Calculated properties

With RPBE//rev-vdW-DF2, we obtain for the reaction AlH3(N(CH3)3)* → AlH2(N(CH3)3)* + H* on Al/Ni-terminated NiAl(110) precovered with 1.2 iPr-dad per nm² (1.64 nm² cell, iPr-dad: 1,4-diisopropyl-1,4-diazabutadiene) (remark: the clean surface's cell may differ in width) a ΔEa,app (covered − clean), with gas-phase reference states of 0.92 eV. Calculations on the reaction Ru(C2H5)Cp(CO)2* → RuCp(CO)2* + C2H5* on Ru(10-15) precovered with 8.9 CO per nm² (supercell area of 1.69 nm²) with RPBE//rev-vdW-DF2 (remark: the barrier may be far too high, as the path may not begin at the reactant's lowest pose; it binds differently on the clean surface) yield a ΔEa,app (covered − clean), with gas-phase reference states of 2.59 eV. Calculations on the reaction Rh(acac)(cod)* → Rh(acac)* + cod* on Rh(211) precovered with 7.3 CO per nm² (1.78 nm² cell, acac: acetylacetonate, cod: 1,5-cyclooctadiene) with rev-vdW-DF2 (remark: this method missed its lab check on clean surfaces' barriers; the clean surface was searched harder than the layer; DFT didn't follow the whole path; it binds differently on the clean surface) yield a ΔEa,app (covered − clean), with gas-phase reference states of 3.70 eV. With RPBE//rev-vdW-DF2, we obtain for the reaction Ir(EtCp)(chd)* → Ir(chd)* + (EtCp)* on Ir(111) precovered with 5.6 CO per nm² (1.61 nm² cell, chd: 1,3-cyclohexadiene) (remark: DFT didn't follow the whole path; the saddle is mainly another motion than the bond's breaking; the clean surface's value is doubtful) a ΔEa,app (covered − clean), with gas-phase reference states of 1.19 eV. Calculations on the reaction ScCp2Cl* → ScCpCl* + (Cp)* on Al/Sc-terminated Al3Sc(111) precovered with 5.4 C2H5 per nm² (2.03 nm² cell) with RPBE//rev-vdW-DF2 (remark: the layer rearranges into a higher form than its reference, and a lower one may exist; it binds differently on the clean surface; DFT didn't follow the whole path; the clean surface's value is doubtful) yield a ΔEa,app (covered − clean), with gas-phase reference states of 3.70 eV. With RPBE//rev-vdW-DF2, we obtain for the reaction CoCp2* → Co(cyclo[CCHCHCHCH])(Cp)* + H* on Co/Si-terminated CoSi(100) precovered with 6.4 Cl per nm² (supercell area of 1.56 nm²) (remark: it binds differently on the clean surface) a ΔEa,app (covered − clean), with gas-phase reference states of 0.46 eV. Calculations on the reaction Mo(PhEt)2* → Mo(cyclo[C(CHCH3)CHCHCHCHCH])(PhEt)* + H* on Mo(321) precovered with 9.0 NH per nm² (1.67 nm² cell, PhEt: ethylbenzene) with RPBE//rev-vdW-DF2 (remark: the layer rearranges into a higher form than its reference, and a lower one may exist; the search may have missed a lower arrangement of the layer; it binds differently on the clean surface) yield a ΔEa,app (covered − clean), with gas-phase reference states of 6.62 eV. With RPBE//rev-vdW-DF2, we obtain for the splitting of surface-bound SiCl4 into adsorbed SiCl3 and one chlorine adatom on the silicon-terminated (110) face of Mo3Si precovered with 5.9 iodine atoms per square nanometer (supercell area of 1.35 nm²) (remark: the layer rearranges into a higher form than its reference, and a lower one may exist; DFT didn't follow the whole path; the clean surface's value is doubtful) a ΔEa,app (covered − clean), with gas-phase reference states of 3.31 eV.